Calculated properties

With HSE06, we obtain for a Zn-on-Ga substitution in zinc-blende gallium arsenide (lowest-energy configuration for each charge state) a one third of the trace of the isotropic elastic dipole tensor, Tr(P)/3, in the -1 charge state with the Fermi energy at the valence-band edge (positive if the defect expands the lattice) of -0.2 eV.

Calculations on the band of the umbrella of CH3 bonded to Ir (one mode per cell) at the reacting site after the step SiMe3* → SiMe2* + Me* (earlier: SiMe3(NMe2) dissociates at its bond to NMe2) on uncovered (111) face of iridium (A_cell = 1.0 nm²) with rev-vdW-DF2 (remark: such values missed their lab check in r2SCAN+rVV10; the product may have lower forms) yield a harmonic vibrational wavenumber ν̃ of 1152 cm⁻¹.

With HSE06, we obtain for the C–F complex (C_O–F_O) in ordered Hf0.5Zr0.5O2 (#7) (polar orthorhombic phase, Hf and Zr in alternate (001) planes, charge 0, spin 1/2, on the O site with 1 Hf and 2 Zr at a mean 2.11 Å and the O site with 2 Hf and 2 Zr at a mean 2.19 Å, about C1 symmetry, nucleus: F with 2 Zr at 2.20 to 2.28 Å, 1 Hf at 2.26 Å and 1 O at 2.44 Å, part of the defect, 2.82 Å from the atom with the most spin) (remark: this charge is never the stable one; in a test radical the isotropic part was over 25% off the all-electron value) an isotropic ¹⁹F hyperfine coupling constant of -4.54 MHz and a ¹⁹F axial hyperfine parameter (A∥ − a_iso)/2 of 2.59 MHz.

Calculations on Sn_3/1T-PtSe2 (monolayer) (lowest-energy structure found, unreacted with the surface) with PBEsol (remark: the same calculation in r2SCAN+rVV10 missed its lab check) yield a cluster binding energy per atom vs. separated adatoms on the surface (positive = bound) of 0.69 eV and a single-atom removal energy, referenced to an isolated adatom on the surface of 1.28 eV.

With RPBE on rescaled r2SCAN geometries, we obtain for C trapped at a vacancy of Pd in palladium silicide (#189) (most stable inequivalent Pd site, C with 2 Si + 2 Pd neighbours, including the vacancy formation energy, diamond as C reference, Pd removed to elemental Pd) (remark: not checked against measurements) a solution energy without ZPE correction of 3.62 eV.

Calculations on antipolar orthorhombic (Pbca) Hf0.25Zr0.75O2 with Sc on 6.25% of the cation sites and compensating vacancies on 1.56% of the O sites (stress-free, one quasi-random Zr23Hf7Sc2O63 cell) with LDA (remark: not checked against measurements) yield a calculated bandgap (counting any defect levels) of 3.51 eV.

Calculations on a Zn atom (bonded to 4 O; 3.00 Å from the defect) at an O vacancy with one H 2.2 Å away (charge -1; as H on metal; the missing O was bonded to 2 Ga and 1 Zn; the metals nearest to the vacant site are Ga at 1.2 Å, Zn at 1.9 Å, Ga at 2.4 Å, Ga at 2.7 Å and Zn at 3.1 Å) in amorphous ternary oxide containing gallium and zinc in a mole ratio of 2 to 1 with r²SCAN (remark: not checked against measurements; a learned potential made the glass; metals trap two of the electrons; without the cell's charged background, about 0.2 eV higher per unit of positive charge; with the core hole its sign may differ) yield a Zn 1s binding energy shift in the initial-state approximation, relative to the Zn mean in the pristine film of -0.06 eV and a Zn 1s binding energy shift in the initial-state approximation, relative to the same atom without the defect of 0.38 eV.

Calculations on the reaction HF(g) → HF(surface, split or whole) on fluorinated MgO(111), with 13.1 bridging F per nm², after adsorbing 6.6 HF per nm² (0.92 nm² cell) with r2SCAN+rVV10 (remark: not checked against measurements; a rebuilt layer, which a real surface needn't reach) yield a mean ΔE_rxn from zero up to this coverage of -1.26 eV and a mean ΔE_rxn from 4.4 nm⁻² up to this coverage of -1.72 eV.

Calculations on a Mo interstitial defect in tetragonal PTO (#99) (Δμ_i = 0 for all elements, relative to the elemental phases) with HSE06 (remark: a lower state may be missing; an unsure finite-size correction; a hybrid suits this metal reservoir poorly; not checked against measurements) yield a defect formation energy of the +6 charge state for E_F at the valence band edge of -5.74 eV.

Calculations on Ca on Ga's site next to Li on Ga's site in β-Ga2O3 (C2/m) (charge -2, spin 1/2, on the Ga site with 4 O at a mean 1.84 Å and the Ga site with 6 O at a mean 2.00 Å, about C1 symmetry, nucleus: Ga with 4 O at 1.78 to 1.89 Å, 3.01 Å from the atom with the most spin) with DD-PBE0 on HSE06 geometries yield a Voronoi atomic spin population ρ of -0.001 electrons.

With HSE06, we obtain for an interstitial O2 molecule in amorphous In-Zn oxide (In:Zn = 1:1) (at a site beside a void where it rests at charge 0 as a triplet O2 molecule, with O bonded to no metal, and O bonded to In at 2.41 Å, In at 2.62 Å) (remark: a learned potential made the glass; not checked against measurements, and a related check on crystals missed; one site in one model) an effective electron correlation energy (U) of 0.89 eV.

Calculations on the reaction Co(CO)3(NO) → Co(CO)2(NO)* + CO (neutral ligand's displacement) on hydroxyl-covered α-Al2O3(0001) surface bearing 15.3 bridging OH groups nm⁻² (lateral cell area of 1.37 nm²) with r2SCAN+rVV10 yield a zero-point correction to E_a from the adsorbed state of -0.08 eV, a zero-point vibrational energy (ZPVE) correction to the TS energy, relative to the separated reactants of -0.06 eV, a ZPE(adsorbed state before reaction) − ZPE(separated reactants) of 0.02 eV and a ZPE contribution to the overall reaction energy, with reactants and products both at infinite separation of -0.08 eV.

Calculations on the reaction AlHCl* → AlCl* + H* on Al-terminated NiAl(100) with rev-vdW-DF2 yield an Al-H separation at the saddle point for the dissociating bond of 2.75 Å, a ν_imag of the transition state (magnitude, slab frozen) of 505 cm⁻¹, a Bader charge on the adsorbate in the transition state (net) of -0.80 e and an E_ZPE(TS) − E_ZPE(IS) of -0.06 eV.

With PBE0-D3(BJ)/SMD//B3LYP-D4, we obtain for the aqueous cleavage of the Si-C bond of Si(OH)F2-CH2SiH3 (a cluster model of SiC or SiCO) by water (helped by ethylenediamine) (3 additional explicit H₂O, etchant at 1 mol L⁻¹, alternative pathway (associative) rather than the lowest found) (remark: this method missed its lab check) a Gibbs free energy barrier at 25 °C (largest rise from the reactants or any preceding minimum) of 128.2 kJ/mol.

With binary-encounter-Bethe (BEB) theory on G0W0 levels//ωB97X-D3(BJ), we obtain for gaseous AlCpH2 (name: (cyclopentadienyl)dihydridoaluminium) (remark: not checked against measurements) a σ_ion (total, electron impact, 10 eV) of 0.311 Å², a σ_ion (total, electron impact, 12 eV) of 1.17 Å², a σ_ion (total, electron impact, 15 eV) of 3.08 Å², a σ_ion (total, electron impact, 20 eV) of 6.67 Å², a σ_ion (total, electron impact, 30 eV) of 11.6 Å² and a σ_ion (total, electron impact, 50 eV) of 15.2 Å².

Calculations on a C atom (in a molecule with no bond to the surface; bonded to 2 F and 2 C; one of 4 alike) of intact adsorbed octafluorocyclobutane on bare amorphous InGaZnO4 (coverage 0.86 per nm²) with r2SCAN on r2SCAN+rVV10 geometries (remark: one small patch, and a learned potential made the glass) yield a Bader charge on C in the ground state of 1.32 e, a Q_Bader of C (final state, incl. core-hole charge) of 0.43 e, a number of electrons gained by the adsorbate on core-hole formation from Bader analysis, which overestimates the charge transfer of 0.07 and a max–min spread in initial-state C 1s chemical shifts among like atoms of 0.05 eV.

With RPBE//rev-vdW-DF2, we obtain for the reaction SiH3N(CH3)2* → N(CH3)2* + SiH3* on Ni-terminated δ-Ni2Si(100) (axes b < a < c) precovered with 13.4 Si per nm² (lateral cell area: 1.05 nm²) (remark: the surface itself rearranges) an E_a,app (from the gas-phase reactant) of 0.64 eV.

Calculations on a Ca-on-La substitution in rhombohedral LAO (#167) (lowest-energy configuration for each charge state) with HSE06 (remark: rough, as the host's stress is far from linear; not checked against measurements) yield a relaxation volume at charge +1, Fermi level at the top of the valence band of -1.2 Å³ and a charge-state +1 relaxation volume, Fermi level pinned to the conduction band edge of -2.7 Å³.

Calculations on the reaction MoH(Cp)* → Mo(Cp)* + H* on Si-terminated Mo5Si3(110) with harmonic transition-state theory on rev-vdW-DF2 (remark: this method missed its lab check on barriers) yield a log10(k_f/s⁻¹) at 200 °C of 12.6, a log10(k_f/s⁻¹) at 300 °C of 12.7, a log10(k_f/s⁻¹) at 400 °C of 12.8 and a log10 of the reverse rate constant in s⁻¹ at 300 °C, per site at unit coverages of 12.0.

With HSE06, we obtain for a C-on-O substitution in zincite (zinc oxide) (defect charge +3, 1 unpaired spin, C shifted off its lattice site, akin to an interstitial-vacancy complex) (remark: rough, as an atom is too loosely held to be harmonic) an on-site spring constant k_min of carbon in the most compliant direction of 3.7 eV/Å², an intermediate principal value of the onsite force-constant tensor Φ_ii of the carbon atom of 10.0 eV/Å² and an on-site force constant of C along the stiffest direction of 79.8 eV/Å².

With r2SCAN-D4/SMD//B3LYP-D4 with no outer waters, we obtain for the aqueous conversion of [Sn(C3H2O4)2(H2O)2] (octahedral, singlet, ligand bound by 4 carboxyl O) to [Sn(C3H2O4)(C3H3O4)(OH)(H2O)2] (octahedral, singlet, ligand bound by 3 carboxyl O, protonated at carboxyl O) (balanced by liquid water; ligand, in any protonation state: malonate) (remark: not checked against measurements) a standard Gibbs energy difference (products − reactants) at 25 °C of 9.7 kJ/mol.

Calculations on the reaction Sn-O + CH3OH → Sn-OCH3 + H-O of one molecule with one Sn-O bond in glassy SnO2 (for one 1.93 Å Sn–O bond chosen for its low-energy transition state, attacked Sn coordinated by 5 O, leaving O by 2 Sn, Sn–O–Sn angle 141°) with r2SCAN+rVV10 (remark: this method missed its lab check on reaction energies; a learned potential made the glass; other bonds change too; the search is unsure in glasses with a metal; the attacked bond doesn't fully break) yield a ΔG_r (T = 25 °C, p_i = 1 bar for every gas) of 1.37 eV, a ΔG_r (T = 400 °C, p_i = 1 bar for every gas) of 2.19 eV and a ΔG_r (T = 900 °C, p_i = 1 bar for every gas) of 3.25 eV.

Calculations on the aqueous conversion of [GeF(H2O)2]⁺ (trigonal pyramidal, singlet) to [GeF(H2O)3]⁺ (seesaw, singlet) (balanced with H2O(l)) with ωB97M-V/SMD//B3LYP-D4 with no outer waters (remark: not checked against measurements) yield a standard Gibbs energy difference (products − reactants) at 25 °C of 4.2 kJ/mol.

Calculations on CCCHCC adsorbed on Al/Cu-terminated θ-CuAl2 (101) slab with optB88-vdW//rev-vdW-DF2 (remark: the same calculation in rev-vdW-DF2 missed its lab check) yield an energy of formation from CH4(g) and H2(g) of 8.35 eV.